| crystal | space group | experiment | functional | remark | result |
|---|---|---|---|---|---|
| Ca2ScPt4Si3 | P-4m2 | - | DFT-r2SCAN | - | field gradient Vzz (Ca) 1.56 ×10²¹ V/m²; field gradient's asymmetry (Ca) 0.29; quadrupole coupling size (Ca) 1.54 MHz; highest NQR line (Ca) 0.327 MHz; field gradient Vzz (Sc) 2.30 ×10²¹ V/m²; field gradient's asymmetry (Sc) 0.00 |
| MgCoP2O7 | C2 | - | r2SCAN+U | - | nearest neighbours (P–O) 1.52 Å; nearest neighbours (Mg–O) 2.04 Å; nearest neighbours (Co–O) 2.07 Å |
| Rb2Sn(OH)6 | R-3 | - | DFT-r2SCAN | - | nearest neighbours (O–H) 0.97 Å; nearest neighbours (Sn–O) 2.08 Å; nearest neighbours (Rb–O) 2.87 Å |
| Ti10CSb6 | P-31m | - | DFT-r2SCAN | - | mean Bader charge (Ti) 1.13 e; mean Bader charge (C) -2.08 e; mean Bader charge (Sb) -1.54 e |
| Cs2MgI2Br2 | I4/mmm | - | r2SCAN+rVV10 | - | hole mass (in the ab plane) 0.65 m_e |
| Na6I5Br | C2/m | - | r2SCAN+rVV10 | - | mean Bader basin volume (Na) 10.1 Å³; mean Bader basin volume (I) 54.4 Å³; mean Bader basin volume (Br) 45.8 Å³ |
| Ir6CrMo | P-6m2, No. 187 | - | DFT-r2SCAN | - | field gradient Vzz (Mo) -2.41 ×10²¹ V/m²; field gradient's asymmetry (Mo) 0.00; quadrupole coupling size (Mo) 1.28 MHz; highest NQR line (Mo) 0.384 MHz; field gradient Vzz (Cr) -0.37 ×10²¹ V/m²; field gradient's asymmetry (Cr) 0.00 |
| C16H17NO4S2 | P-1, No. 2 | - | r2SCAN+rVV10 | - | nearest neighbours (C–H) 1.08 Å; nearest neighbours (C–O) 1.22 Å; nearest neighbours (C–N) 1.34 Å; nearest neighbours (C–C) 1.36 Å; nearest neighbours (C–S) 1.67 Å |
| Pb2BaF6 | C2/m, No. 12 | - | DFT-HSE06 | - | computed least direct gap 5.17 eV; computed band gap with spin-orbit coupling 4.81 eV; computed least direct gap with spin-orbit coupling 4.85 eV |
| La3Pt4 | R-3 | - | DFT-r2SCAN | - | states at the Fermi level per eV per atom of its element (La 5d) 0.62; states at the Fermi level per eV per atom of its element (La 4f) 0.063; states at the Fermi level per eV per atom of its element (Pt 5d) 0.099 |
| 1T-VSeS | P3m1, No. 156 | - | DFT-HSE06 | - | computed least direct gap 0.94 eV |
| Pt2Mo | Cmcm, No. 63 | - | DFT-r2SCAN | - | resistivity times mean free path along worst axis 23.6 ×10⁻¹⁶ Ω m² |
| C13H16N4O2 | P21212, No. 18 | - | r2SCAN+rVV10 shifted to the HSE06 gap | - | refractive index at 589 nm (along a) 1.77; refractive index at 589 nm (along b) 1.78; refractive index at 589 nm (along c) 1.70 |
| SrCaGe3 | Cmcm | - | DFT-r2SCAN | - | quadrupole coupling size (Ca) 0.622 MHz; highest NQR line (Ca) 0.126 MHz |
| Mg2KRbAs2 | P4mm, No. 99 | - | r2SCAN+rVV10 | - | electron density of states mass 0.17 m_e; effective density of conduction states at 300 K 1.8e+18 per cm³; distance to the next conduction band 0.47 eV; hole mass 0.81 m_e; hole density of states mass 2.4 m_e; effective density of valence states at 300 K 9.5e+19 per cm³ |
| AuCrTe2 | R-3m | - | r2SCAN+rVV10 shifted to the HSE06 gap | - | refractive index at long wavelengths 3.24; electronic permittivity 10.5; refractive index at 589 nm 3.80; birefringence at long wavelengths 0.308; birefringence at 589 nm 0.921; onset of direct absorption at 1 per μm 1.61 eV |
| AgAsS2 | Cc, No. 9 | - | r2SCAN shifted to the HSE06 gap | - | computed onset above band gap 0.19 eV; onset of direct absorption at 10 per μm 2.58 eV; direct absorption at 589 nm 0.00 per μm; efficiency of an ideal solar cell 0.5 μm thick by direct absorption 16.4 % |
| LaAg2BiO2S2 | P4mm | - | DFT-r2SCAN | - | mean electron mass 0.28 m_e |
| (NH4)4P2O7 | C2/c | - | DFT-HSE06 | - | computed least direct gap 6.64 eV; computed band gap with spin-orbit coupling 6.55 eV |
| RuNa3O4 | C2/m, No. 12 | - | r2SCAN shifted to the HSE06 gap | - | refractive index at long wavelengths 2.10; electronic permittivity 4.41; refractive index at 589 nm 2.24; birefringence at long wavelengths 0.085; birefringence at 589 nm 0.126; onset of direct absorption at 1 per μm 2.66 eV |
| Sn2Ca2AsP | P4mm, No. 99 | - | r2SCAN+rVV10 | - | bulk modulus 51 GPa |
| Au4MgY2La | R-3m, No. 166 | - | DFT-r2SCAN | - | resistivity times mean free path along worst axis 19.3 ×10⁻¹⁶ Ω m² |
| CaCoF4 | Cmmm | - | r2SCAN+U | - | volume 14 Å³/atom |
| Cu3BaSi2 | C2/m, No. 12 | - | DFT-r2SCAN | - | colour CIELAB (L*) 75; colour CIELAB (a*) 1; colour CIELAB (b*) 4; colour CIELAB (C*) 5 |
| indium hydroxide | R-3, No. 148 | In(OH)3 (Im-3): formation enthalpy -895 kJ/mol (298 K) | DFT-r2SCAN | - | energy of formation -1.4 eV/atom |
| SbSBr | Pnma | - | r2SCAN+rVV10 | - | electron mass (along b) 0.26 m_e; electron mass (along c) 0.54 m_e; electron mass (along a) 1.8 m_e |
| NbTa2In2Se6 | R32, No. 155 | - | DFT-r2SCAN | - | quadrupole coupling size (Ta) 650 MHz; highest NQR line (Ta) 139 MHz; field gradient Vzz (Nb) -4.06 ×10²¹ V/m²; field gradient's asymmetry (Nb) 0.00; quadrupole coupling size (Nb) 31.4 MHz; highest NQR line (Nb) 5.23 MHz |
| Ni4Ca2GeP3 | P-4m2, No. 115 | - | DFT-r2SCAN | metallic, and in good metals electrons carry most of the heat | bulk over shear modulus 2.12; longitudinal sound speed 6.08 km/s; transverse sound speed 3.27 km/s; mean sound speed 3.65 km/s; Debye temperature 445 K; minimum lattice thermal conductivity 1.2 W/(m K) |
| CuNi3 | Pnma, No. 62 | - | DFT-r2SCAN | - | computed band gap 0.0 eV |
| BaGeN | C2/m, No. 12 | - | DFT-r2SCAN | - | mean Bader basin volume (Ba) 26.7 Å³; mean Bader basin volume (Ge) 28.0 Å³; mean Bader basin volume (N) 15.2 Å³ |
| Ti5Ge3C | P63/mcm, No. 193 | - | DFT-r2SCAN | - | reflectance (450 nm) 46 %; reflectance (550 nm) 52 %; reflectance (633 nm) 50 %; reflectance (650 nm) 50 % |
| ZnBaP14 | Pnma, No. 62 | - | DFT-r2SCAN | - | mean Bader basin volume (Ba) 26.8 Å³; mean Bader basin volume (Zn) 15.7 Å³; mean Bader basin volume (P) 21.6 Å³ |